Simulation summary

| crystal | symmetry | case | measured | functional | remark | result |
|---|---|---|---|---|---|---|
| GaAl2P3 | P3m1 | pair: Al Ga | - | a learned potential | - | cost of the cheapest exchange of two atoms by a learned potential, in cells that it relaxed and DFT didn't 0.00 eV; height of the lowest other order in the smallest cells, or in any if it lies clearly below the crystal, by a learned potential, in cells that it relaxed and DFT didn't 0.0 meV per atom |
| ordered Sr0.5Ca0.5F2 | Cmc2_1 | - | - | hybrid DFT (HSE06) | - | theoretical band gap 8.25 eV |
| TiNbC2 | R-3m | - | - | r²SCAN, from the Fermi surface | - | mean plasma frequency 5.88 eV |
| ZnSiAsP | I2_12_12_1 | - | - | DFT (r2SCAN) | - | shear modulus 54 GPa; Young's modulus 133 GPa |
| Sr3Cu4Zn4 | Immm | (107) surface | - | DFT (r2SCAN) | - | work function 3.11 eV |
| Ag2In2SiSe6 | Cc | - | optical gap 1.68 eV (single crystal, 300 K, at fixed absorption level 300 cm-1, optical transmission) | hybrid DFT (HSE06) | - | theoretical band gap 1.42 eV |
| NbMoTe4 | P-6m2 | - | - | r²SCAN+rVV10 | the magnetic order is undecided | largest atomic moment 0.55 μB; magnetisation 0.00 T; size of the spin polarisation at Fermi level 0.00 %; lead of parallel spins over the best other order -8 meV per magnetic atom |
| BaLaFeO4 | I4mm | (100) surface | - | DFT (r2SCAN) | - | surface energy 0.92 J/m² |